Calculated properties

hexagonal CdPd [P-6m2]
functional: PBEsol
near-Fermi-level density of states (DOS, window half-width ≈ 0.2 eV): 0.410 states/eV per atom
average band velocity magnitude at E_F: 7.801 10⁵ m/s
Drude ħω_p (rms average over x, y and z): 6.673 eV
in-plane Drude plasma frequency: 6.389 eV
free-carrier plasma energy in the c direction: 7.208 eV
ρ × λ (directional average): 9.818 10⁻¹⁶ Ω m²